{"compound": "NaSr2ReO6", "space_group": "I4/m", "method": "r²SCAN with independent particles and HSE06's gap", "electronic contribution to the relative permittivity at the independent-particle level": 4.55, "Abbe number": 14.5, "variation of the optical absorption onset with polarisation [eV]": 0.08, "theoretical maximum solar cell efficiency for a film 500 nm thick [%]": 0.5, "absorption coefficient at 589 nm [per μm]": 0.00}
{"compound": "CdInBr3", "space_group": "Pnma", "method": "an independent-particle absorption spectrum (r²SCAN+rVV10, shifted to HSE06's gap)", "electronic contribution to the relative permittivity at the independent-particle level": 4.96, "IPA birefringence Δn(0) in the static limit": 0.007, "static refractive index in the independent-particle approximation": 2.23, "Abbe number": 11.8, "variation of the optical absorption onset with polarisation [eV]": 0.48, "calculated optical absorption edge minus bandgap [eV]": 0.45}
{"compound": "Hg2SnSe4", "space_group": "I-4", "method": "r²SCAN+rVV10 with independent particles and HSE06's gap", "electronic contribution to the relative permittivity at the independent-particle level": 9.06, "variation of the optical absorption onset with polarisation [eV]": 0.14, "theoretical maximum solar cell efficiency for a film 500 nm thick [%]": 29.7, "absorption coefficient at 589 nm [per μm]": 7.89}
{"compound": "Y6PtBr10", "space_group": "P-1", "method": "r²SCAN+rVV10 with independent particles and HSE06's gap", "electronic contribution to the relative permittivity at the independent-particle level": 6.46, "variation of the optical absorption onset with polarisation [eV]": 0.13, "theoretical maximum solar cell efficiency for a film 30 nm thick [%]": 15.6, "absorption coefficient at 589 nm [per μm]": 18.37}
{"compound": "AgBaLuSe3", "space_group": "Cmcm", "method": "r²SCAN+rVV10 with independent particles and r²SCAN+rVV10's gap", "electronic contribution to the relative permittivity at the independent-particle level": 7.12, "variation of the optical absorption onset with polarisation [eV]": 0.77}
{"compound": "Mg2 P2 Se6", "space_group": "R-3, rhombohedral", "method": "r²SCAN with independent particles and HSE06's gap", "electronic contribution to the relative permittivity at the independent-particle level": 5.97, "Abbe number": 12.8, "variation of the optical absorption onset with polarisation [eV]": 0.21, "theoretical maximum solar cell efficiency for a film 500 nm thick [%]": 1.6, "absorption coefficient at 589 nm [per μm]": 0.00}
{"compound": "Al1 F1 Se1", "space_group": "P-6m2, hexagonal", "method": "r²SCAN+rVV10 with independent particles and HSE06's gap", "electronic contribution to the relative permittivity at the independent-particle level": 3.96, "variation of the optical absorption onset with polarisation [eV]": 0.34, "theoretical maximum solar cell efficiency for a film 500 nm thick [%]": 4.2, "absorption coefficient at 589 nm [per μm]": 0.14}
{"compound": "SnWO4", "space_group": "P213", "method": "r²SCAN+rVV10 with independent particles and HSE06's gap", "electronic contribution to the relative permittivity at the independent-particle level": 4.47, "Abbe number": 23.7, "variation of the optical absorption onset with polarisation [eV]": 0.00, "absorption coefficient at 589 nm [per μm]": 0.00}
{"compound": "antifluorite K2Se", "space_group": "Fm-3m, cubic", "method": "r²SCAN with independent particles and HSE06's gap", "electronic contribution to the relative permittivity at the independent-particle level": 3.24, "Abbe number": 10.8, "variation of the optical absorption onset with polarisation [eV]": 0.00, "theoretical maximum solar cell efficiency for a film 500 nm thick [%]": 3.0, "absorption coefficient at 589 nm [per μm]": 0.00}
{"compound": "HfTi2O3N2", "space_group": "Cmcm", "method": "r²SCAN with independent particles and HSE06's gap", "electronic contribution to the relative permittivity at the independent-particle level": 6.11, "Abbe number": 12.0, "variation of the optical absorption onset with polarisation [eV]": 0.22, "theoretical maximum solar cell efficiency for a film 500 nm thick [%]": 2.1, "absorption coefficient at 589 nm [per μm]": 0.00}
{"compound": "F4 Li8 O5 Ta2", "space_group": "P2/m, monoclinic", "method": "r²SCAN+rVV10 with independent particles and HSE06's gap", "electronic contribution to the relative permittivity at the independent-particle level": 4.38, "Abbe number": 8.5, "variation of the optical absorption onset with polarisation [eV]": 2.46, "theoretical maximum solar cell efficiency for a film 500 nm thick [%]": 5.6, "absorption coefficient at 589 nm [per μm]": 0.00}
{"compound": "Cs1 Ge1 H1 Si1", "space_group": "P3m1, trigonal", "method": "r²SCAN with independent particles and r²SCAN's gap", "electronic contribution to the relative permittivity at the independent-particle level": 8.73, "variation of the optical absorption onset with polarisation [eV]": 0.32}
{"compound": "Hg1 Na4 P2", "space_group": "R-3m, rhombohedral", "method": "an independent-particle absorption spectrum (r²SCAN+rVV10, shifted to HSE06's gap)", "electronic contribution to the relative permittivity at the independent-particle level": 5.94, "variation of the optical absorption onset with polarisation [eV]": 0.16, "calculated optical absorption edge minus bandgap [eV]": 0.48}
{"compound": "rock-salt CsF", "system": "gap: HSE06, wavelength: 589, thickness: 500", "method": "r²SCAN with independent particles and HSE06's gap", "electronic contribution to the relative permittivity at the independent-particle level": 2.30, "lab value": "electronic permittivity 2.16"}
{"compound": "Cs1 Ge1 I3", "space_group": "Pmn21, orthorhombic", "method": "r²SCAN+rVV10 with independent particles and r²SCAN+rVV10's gap", "electronic contribution to the relative permittivity at the independent-particle level": 7.34, "variation of the optical absorption onset with polarisation [eV]": 0.22}
{"compound": "Ag3 As2 Cs1 Rb2", "space_group": "R-3m, rhombohedral", "method": "r²SCAN+rVV10 with independent particles and r²SCAN+rVV10's gap", "electronic contribution to the relative permittivity at the independent-particle level": 7.85, "variation of the optical absorption onset with polarisation [eV]": 0.29}
{"compound": "As1 Mg3 P1", "space_group": "R-3, rhombohedral", "method": "r²SCAN+rVV10 with independent particles and r²SCAN+rVV10's gap", "electronic contribution to the relative permittivity at the independent-particle level": 8.24, "variation of the optical absorption onset with polarisation [eV]": 0.01}
{"compound": "Nb2 Se6 Sr1 W1", "space_group": "P-6, hexagonal", "method": "r²SCAN+rVV10 with independent particles and r²SCAN+rVV10's gap", "electronic contribution to the relative permittivity at the independent-particle level": 11.20, "variation of the optical absorption onset with polarisation [eV]": 0.64}
{"compound": "O1 Zn1", "method": "r²SCAN with independent particles and HSE06's gap", "electronic contribution to the relative permittivity at the independent-particle level": 3.77, "variation of the optical absorption onset with polarisation [eV]": 0.09, "theoretical maximum solar cell efficiency for a film 500 nm thick [%]": 11.5, "absorption coefficient at 589 nm [per μm]": 0.00, "lab value": "electronic permittivity 3.72 (2H)"}